We ran r2SCAN+rVV10//rev-vdW-DF2 on CH3CHCH/Mo(321) (remark: the same calculation in rev-vdW-DF2 missed its lab check; some starts fell apart, so it may be short-lived) and found that its ΔE_form (ref. CH4(g) and H2(g)) is 1.44 eV.
We ran transition-state theory on r2SCAN+rVV10 on the reaction O-H* + Mo(C6H6)2 → O-Mo(C6H6)(C6H6·H)* on amorphous SiO2 with 4.1 OH per 100 Å² of surface (supercell area 1.45 nm², p_gas = 10 Pa) (remark: this method missed its lab check on sticking probabilities; a lower path may exist; a structure isn't fully relaxed; one patch of a glass that a learned potential made; the product can fall back, so it assumes a further step that takes 1 s; the slab has a lower form) and found that its log10 of the site-normalised net rate (s⁻¹) at 150 °C, parallel reactions not considered is -3.1, its log10 of the site-normalised net rate (s⁻¹) at 250 °C, parallel reactions not considered is -5.2, its log10 of the site-normalised net rate (s⁻¹) at 350 °C, parallel reactions not considered is -6.6 and its log10 of the site-normalised net rate (s⁻¹) at 450 °C, parallel reactions not considered is -7.6.
We ran r2SCAN on cleavage on the (111) plane of Pt (space group Fm-3m) (cut between atomic planes 2.27 Å apart) (remark: a lower, probably false magnetic state was set aside) and found that its areal density of broken bonds is 44.6 per nm² and its longitudinal modulus along the plane normal is 340 GPa.
When an O atom (bonded to 2 In and 1 Zn; 2.92 Å from the defect) at an O vacancy (charge +2; the missing O was bonded to 1 In, 1 Ga and 2 Zn; nearest metals Zn at 2.6 Å, Zn at 2.9 Å, Ga at 3.1 Å, In at 3.1 Å and In at 3.4 Å) in amorphous In-Ga-Zn-O (In:Ga:Zn = 3:1:2) is calculated with LAK on r2SCAN geometries (remark: such values missed their lab check; a learned potential made the glass; includes a lasting rearrangement of the glass), the ¹⁷O quadrupolar coupling constant C_Q is 5.99 MHz.